{"compound": "amorphous In-Ga-Zn oxide (In:Ga:Zn = 4:1:1)", "system": "Ga atom (with a share of the trapped electrons; neighbours O at 1.88, 1.88 and 1.90 Å; nearest metal In at 2.68 Å; 1.61 Å from the defect) at an O vacancy holding one H (charge -1; as H on metal; the missing O was bonded to 1 In and 2 Ga; nearest metals Ga at 1.6 Å, In at 1.7 Å, Ga at 2.1 Å, In at 3.5 Å and In at 3.6 Å)", "method": "r²SCAN", "remark": "not checked against measurements; a learned potential made the glass; it may ionize in a larger cell; metals trap two of the electrons, and in HSE06 such forms are almost never as stable as charge +1; without the cell's charged background, about 0.2 eV higher per unit of positive charge; with the core hole its sign may differ", "initial-state Ga 1s core-level binding energy shift relative to the Ga average in the defect-free film [eV]": -0.09, "Ga 1s binding energy shift without final-state effects, relative to the same atom in the absence of the defect [eV]": 0.07}
{"compound": "a-Ga-Zn-O (cation ratio Ga:Zn = 1:5)", "system": "Zn atom (bonded to 4 O; 3.02 Å from the defect) at an O vacancy with one H 2.3 Å away (charge -1; as H on metal; the missing O was bonded to 1 Ga and 3 Zn; the metals nearest to the vacant site are Zn at 1.3 Å, Ga at 1.5 Å, Zn at 2.0 Å, Zn at 2.4 Å and Zn at 3.5 Å)", "method": "r²SCAN", "remark": "such values missed their lab check; a learned potential made the glass; metals trap two of the electrons, and in HSE06 such forms are almost never as stable as charge +1", "C_Q (e²qQ/h) of ⁶⁷Zn [MHz]": 11.0, "electric-field-gradient (EFG) asymmetry η": 0.30}
{"compound": "ClF₃/wz-ZnO(10-10) (clean)", "system": "0.75 intact molecules per nm²", "method": "r2SCAN+rVV10", "remark": "not checked against measurements; at best metastable, as a reacted form is lower in r2SCAN+rVV10", "energy of adsorption, negative when adsorption is favorable [eV]": -2.15}
{"compound": "tetragonal STO", "system": "substitutional Rh on the Ti site, total magnetization (μB): 3 for q = +2, 2 for q = +1", "method": "DD-r2SCAN", "remark": "the carrier changes its orbital on the way; depends on the cell's size; may include a distortion of the host itself; such barriers missed their lab check, and real ones can be far lower", "activation barrier for capture of an electron at charge +2, Marcus model [eV]": 1.55, "classical barrier to hole trapping by the defect in charge state +1, from configuration-coordinate curves [eV]": 0.00, "Marcus hole-capture barrier, q = +1 [eV]": 0.00}
{"compound": "α-cristobalite SiO2(101) with 2.4 OSiMe3 and 2.4 OH per nm²", "system": "C atom (in a molecule with no bond to the surface; bonded to H, 2 C and Hf; one of 5 alike) of intact adsorbed HfCp(NMe2)3, coverage 0.61 per nm²", "method": "r2SCAN on r2SCAN+rVV10 geometries", "remark": "one of several forms of this termination", "ground-state Bader charge of C [e]": -0.26, "q_Bader(C) with the core hole (hole charge included) [e]": -1.27, "gain in QTAIM electron population of the adsorbate due to the core hole (exaggerates the charge transfer)": 0.05, "initial-state C 1s CLS range over like atoms (max − min) [eV]": 0.09}
{"compound": "zinc blende aluminum phosphide", "space_group": "F-43m, no. 216", "system": "substitutional Bi on the Al site", "method": "HSE", "maximum stable charge state, q_max [e]": 2, "minimum stable charge state [e]": 0.00}
{"compound": "aqueous cleavage of the Si-O bond of Si(CH3)(OH)2-OSiH3 (a cluster model of a low-k organosilicate) by acetic acid", "system": "associative pathway, 3 additional explicit waters, etchant concentration 1 mol/L", "method": "LC-ωPBE-D3(BJ)/SMD//B3LYP-D4", "remark": "this method missed its lab check; the change with temperature is unreliable", "common logarithm of the transition-state theory (TST) rate per bond per second in 1 molar etchant at 80 °C": -1.4}
{"compound": "clean Mo(110)", "system": "band of the bend of CH bonded to two C and two Mo (mixed with the bend of CH bonded to two C and Mo; C-C stretch of CH bonded to two C and Mo; the 4th highest in wavenumber of 7 such; 2 modes per cell) at the reacting site before the step C5H5* + H* → CpH (earlier: CpH dissociates at a bond to H), cell covering 1.1 square nanometres", "method": "rev-vdW-DF2", "remark": "such values missed their lab check in r2SCAN+rVV10", "intensity-weighted centroid of the harmonic frequencies [1/cm]": 1006}
{"compound": "Ta substituting for Ru in amorphous Ru₄₆W₂₈N₂₆", "system": "average over sites", "method": "PBEsol on r2SCAN geometries", "remark": "not checked against measurements; a learned potential made the glass; only 2 sites gave a value", "site-substitution energy against elemental bulk Ta and Ru [eV]": -1.37}
{"compound": "amorphous InGaZnO4", "system": "In atom (bonded to 6 O; 2.69 Å from the defect) at interstitial H (charge +1; as a hydroxyl; nearest metals Ga at 2.6 Å, In at 2.7 Å, In at 2.7 Å, Ga at 3.0 Å and Zn at 3.4 Å)", "method": "r²SCAN", "remark": "such values missed their lab check, which had only other elements; a learned potential made the glass; includes a lasting rearrangement of the glass", "C_Q(¹¹⁵In) [MHz]": -248, "electric-field-gradient (EFG) asymmetry η": 0.25}
{"compound": "gaseous MoH6", "system": "name: molybdenum hexahydride", "method": "binary-encounter-Bethe (BEB) theory on G0W0 levels//ωB97X-D3(BJ)", "remark": "not checked against measurements", "electron-impact TICS at 12 eV [Å²]": 0.315, "electron-impact TICS at 15 eV [Å²]": 1.89, "electron-impact TICS at 20 eV [Å²]": 4.31, "electron-impact TICS at 30 eV [Å²]": 7.03, "electron-impact TICS at 50 eV [Å²]": 8.70, "electron-impact TICS at 70 eV [Å²]": 8.88}
{"compound": "an extra Ir atom in silicon-rich hydrogenated amorphous silicon nitride (SiN:H) with 13% H", "system": "charge 0, mean over cells", "method": "PBEsol on r2SCAN geometries", "remark": "not checked against measurements; the glass is a bond-switching model; a lower path may be missing", "energy barrier to migrate 10 Å from the most stable site [eV]": 3.92}
{"compound": "gallium nitride", "space_group": "P6₃mc, no. 186", "system": "Ni on Ga's site at the threading edge (a-type) dislocation, Burgers vector 1/3⟨11-20⟩, line along [0001], glide plane (1-100), core structure: 8 ring, one defect per 10.4 Å of line", "method": "HSE06 on r2SCAN geometries", "remark": "not checked against measurements", "thermodynamically stable defect charge state at the core, midgap Fermi level [e]": -1, "equilibrium charge state q in the bulk for EF = E_VBM + Eg/2 [e]": 0.00, "core-site defect level (0/-1) above bulk Ev [eV]": 1.50, "ε(0/-1) − E_VBM in the bulk [eV]": 1.67}
{"compound": "fluorosilicate glass (SiOF) with 7% F (modelled as Si36F8O68)", "system": "reaction Si-O + HBr → Si-Br + H-O of one molecule with one Si-O bond, at one 1.62 Å bond picked for a low transition state, with the attacked Si bonded to 1 F and 3 O, and the leaving O to 2 Si at an angle of 122° to the bond", "method": "r2SCAN+rVV10", "remark": "the glass is a bond-switching model", "zero-point vibrational energy correction for the pre-reactive complex with respect to the separated molecule and glass [eV]": 0.04}
{"compound": "tantalum diboride", "space_group": "P6/mmm, no. 191", "system": "O trapped at a vacancy of B, O coordinated by 1 B", "method": "r²SCAN", "remark": "not checked against measurements; the real crystal is probably full of vacancies, unlike this ideal one", "binding energy of interstitial oxygen to the vacancy excluding ZPE (positive for attraction) [eV]": 0.54, "interstitial O–vacancy binding energy including zero-point energy (positive = attractive) [eV]": 0.57}
{"compound": "bilayer of GaSe-type Ga2SeTe (Se-Ga-Ga-Te from the bottom) on GaSe-type Ga2SeTe (Te-Ga-Ga-Se from the bottom) midway between AbbA BccB and AbbA CaaC stacking", "system": "anion positions in capital letters, lowest atomic plane first", "method": "rev-vdW-DF2 in Quantum ESPRESSO on VASP's geometries", "remark": "not checked against measurements; sensitive to the choice of valence shells", "relative energy with respect to AbbA BccB stacking [meV per unit cell]": 16.37}